Simulation summary

We ran HSE06 hybrid DFT on O-vacancy defect in a-InGaZnO4 cooled at 3 K ps⁻¹ (168-atom sample no. 7) (remark: a learned potential made the glass; not checked against measurements; the RPA puts such levels lower in energy) and found that its transition level below conduction band (+2/0, between each charge's most stable site) is 0.15 eV.